DFT results

SnSi (F-43m) by RPA@r2SCAN -> mixing energy relative to Si and Sn in the Fd-3m structure 142.6 meV per atom